First-principles data

Compound; Space group; Case; Functional; Remark; Result
non-crystalline Ga2O3; -; "O atom (bonded to 3 Ga; 2.72 Å from the defect) at an O vacancy (charge +2; the missing O was bonded to 3 Ga; nearest metals Ga at 2.0 Å, Ga at 2.2 Å, Ga at 2.6 Å, Ga at 3.1 Å and Ga at 3.4 Å)"; LAK on r²SCAN geometries; "such values missed their lab check; a learned potential made the glass"; ¹⁷O quadrupolar coupling constant C_Q 6.58 MHz
zirconium boride (ZrB2); P6/mmm; Ag_{Zr} defect; r²SCAN; "not checked against measurements; may not be converged with the cell's size"; dissolution energy of Ag with elemental bulk Ag and Zr as reference states 5.96 eV
first transition state in the aqueous oxidation of the Si-Si bond of SiF-Si at a corner of a ten-atom cage cut from silicon and capped with H, as on a (111) face (a cluster model of silicon) by ClO⁻; -; "3 further explicit waters, etchant at 1 mol/L, multistep oxidation; at this point: Si-O forms"; B3LYP-D4/C-PCM; the vibrations don't confirm a saddle; "Si(central)–Si(leaving) bond length 2.348 angstrom; imaginary frequency (absolute value) 20 cm^-1; silicon–oxygen separation along the forming bond 3.386 angstrom; angle between the forming bond and the leaving-group bond 75 degrees"
anatase TiO2 (I41/amd) with Sb on 6.25% of the Ti sites (1.8×10²¹ cm⁻³); -; periodic array of neutral dopants, at the undoped r2SCAN lattice, no spin-orbit coupling; r²SCAN; not checked against measurements; E_F relative to the CB edge (undoped host, equal number of excess electrons, jellium countercharge) 0.450 eV
gaseous La(NCO)3; -; name: tris(isocyanato)lanthanum; ωB97M-V//ωB97X-D3(BJ); -; "La 6s weight in the excess-electron MO of the relaxed anion 45 %; La 5d weight in the excess-electron MO of the relaxed anion 43 %; fraction of the excess-electron orbital not spanned by the occupied free-atom shells at the anion equilibrium geometry 12 %; root-mean-square (RMS) radius of the orbital occupied by the extra electron in the geometry-optimized anion 2.3 angstrom"
Si0.5Ge0.5(100)-(2×1):Cl (one Cl per dimer atom); -; "etch step (*Ge)GeCl3 + *Si-Cl → *Ge-*Si + GeCl4(g), where the two that stay were already bonded before the step (GeCl4 leaving, with a neighbour's Cl; once the site has reacted with 2 HCl), on the Ge atom starting with three Ge–Cl bonds (2.15, 2.15, 2.16 Å) and one Ge–Ge bond (2.49 Å), rupture of the 2.49 Å bond, 1.22 nm² per cell"; HSE06-D3(BJ)//r²SCAN+rVV10 with a ωB97M-V cluster correction; "r2SCAN+rVV10 missed its lab check on barriers; includes the strain of a crowded layer; its electronic state is in doubt; one random arrangement of the alloy"; activation energy 2.03 eV
α-aluminium oxide; -; Ga_{Al}-C_{Al} complex, charge +2, spin 1/2, about C1 symmetry, nucleus: O with 3 Al at 1.77 to 1.87 Å, 2.74 Å from the atom with the most spin; DD-PBE0 on HSE06 geometries; -; "¹⁷O A_iso -3.91 MHz; ¹⁷O anisotropic hfi parameter (A∥ − a)/2 -3.18 MHz; ¹⁷O quadrupole coupling constant 3.83 MHz; net spin within the atom's Voronoi cell 0.016 electrons"
aqueous reaction of H3PO4 with SiF3–N(SiH3)2 (a molecular model of silicon nitride) to cleave the Si–N linkage; -; 2 additional explicit H₂O, etchant at 1 mol L⁻¹, associative reaction path; r²SCAN-D4/SMD//B3LYP-D4; this method missed its lab check; "G_rel (TS4, Si-O formation, 25 °C, zero at separated reactants) 34.9 kJ mol⁻¹; G_rel of the 4th intermediate (adduct, 25 °C, separated reactants as reference) -2.6 kJ mol⁻¹; ΔG (separated reactants → TS5, H transfer, T = 25 °C) -3.4 kJ mol⁻¹; ΔG(INT5, adduct) at 25 °C relative to separated reactants -5.5 kJ mol⁻¹; Gibbs energy of the sixth transition state relative to the separated reactants (Si-N breaks and H transfer, 25 °C) 10.7 kJ/mol; Gibbs energy ΔG of the post-reactive complex relative to the reactants at infinite separation (25 °C) -22.5 kJ mol⁻¹"
gallium(III) antimonide (GaSb); F-43m; Zn_i at the Sb-terminated core of the 90° Shockley partial, Burgers vector 1/6⟨112⟩, line along ⟨110⟩, glide plane (111), core structure: glide set, with the double-period reconstruction, one defect per 17.3 Å of line; HSE06 on r²SCAN geometries; "not checked against measurements; an electronic state is unsure"; "most stable charge state at the dislocation core with the Fermi level at mid-gap -2 e; lowest-formation-energy charge state in the bulk crystal, E_F at midgap 0.00 e; charge transition level ε(+2/0) in the bulk, relative to the VBM 0.02 eV"
alpha-cristobalite SiO2 (101) surface, single silanol coverage 4.9 /nm²; -; reaction O-H* + Fe(acac)3 → O-Fe(acac)2* + Hacac (first ligand exchange), 1.63 nm² supercell; r²SCAN+rVV10; "this method missed its lab check on barriers; a higher saddle may lie on the way; no saddle was found"; "transition-state energy relative to the adsorbed state 0.86 eV; overall kinetic barrier for reaction and desorption (largest cumulative climb between any state and a later one) 0.86 eV"
gas-phase ligand exchange Ru(Me-amd)2(CO)2 + SiH2I2 → Ru(Me-amd)I(CO)2 + SiH2IN(C(CH3)(NCH3))(CH3); -; Me-amd: N,N'-dimethylacetamidinate; r²SCAN-D4//ωB97X-D3(BJ); not checked against measurements; activation enthalpy ΔH‡ at 298 K for the singlet pathway from isolated reactants 0.6 kJ mol⁻¹
amorphous In-Zn oxide (In:Zn = 1:2); -; "Zn atom (neighbours O at 1.91, 1.99 and 2.11 Å; H at 1.63 Å; nearest metal Zn at 2.67 Å; 1.63 Å from the defect) at an O vacancy holding one H (charge +1; as H on metal; the missing O was bonded to 1 In and 3 Zn; nearest metals Zn at 1.9 Å, Zn at 1.9 Å, In at 2.4 Å, Zn at 2.8 Å and In at 3.0 Å)"; r²SCAN; "not checked against measurements; a learned potential made the glass; includes a lasting rearrangement of the glass; without the cell's charged background, about 0.2 eV higher per unit of positive charge; with the core hole its sign may differ"; "Zn 1s XPS binding energy shift (initial-state approximation) referenced to the mean of all Zn sites in the defect-free film 0.79 eV; Zn 1s BE shift (initial state only, same atom, defective minus pristine) 0.56 eV"
gas-phase dissociation SbMe2(NiPr2)⁻ → SbMe2⁻ + NiPr2; -; -; ωB97M-V//ωB97X-D3(BJ); "not checked against measurements; the ion is at best metastable"; energy change on dissociation at 0 K 0.73 eV
missing O atom near the interface of a HfSiO4 film on Si(001); -; 7.1 Å into the amorphous HfSiO4 from interface 1, the upper (001) face of Si against HfSiO4, total charge 0, reaction: the O vacancy + H2 → 2 H on its cations; r²SCAN; "one path at one site in one model; not checked against measurements"; "forward barrier height 0.64 eV; energy of the transition state relative to the final state 1.14 eV; reaction energy -0.49 eV"
acetic acid adsorbed on AlN(0001), with OH on three in four of the top Al atoms and H2O on the rest; -; coverage 1.00 per nm², intact; ωB97M-V//r²SCAN+rVV10; "not checked against measurements; the slab has an unscreened polarization field; the surface is metastable, as it has a lower form; at best metastable, as a reacted form is lower in r2SCAN+rVV10"; ΔE_ads (negative means binding) -0.80 eV
MgZnO2; Pmc21; Ta_{i} defect, alloy with an ordered atomic arrangement; HSE; this charge state isn't settled; "shortest Ta–O separation, defect charge +5 1.98 angstrom; shortest Ta–O separation, defect charge +3 1.84 angstrom; shortest Ta–O separation, defect charge +1 1.93 angstrom"